Calculations on the reaction [C6H17N2Si]* + Ru(PhEt)(Et-chd) → [C6H17N2Si]Ru(PhEt)* + Et-chd (Ru(PhEt)(Et-chd) = (1-ethyl-1,4-cyclohexadiene)(ethylbenzene)ruthenium) at a full inhibitor layer of bis(dimethylamino)dimethylsilane (bound by SiMe2(NMe2)2 → SiC6H17N2* + ½ H2; 1.9 per nm²) on clean Ru(0001) surface (slab cell with a surface area of 1.57 nm²) with r2SCAN+rVV10 (remark: not checked against measurements; the separated products may be too high) yield a reaction energy between isolated reactants and isolated products of 1.84 eV.